First-principles data

We ran r²SCAN on Sc2NiAl (space group P4/mmm) (on the lattice of Sc2NiIn) (remark: without LO-TO splitting) and found that its top zone-centre optical mode is 241 cm⁻¹.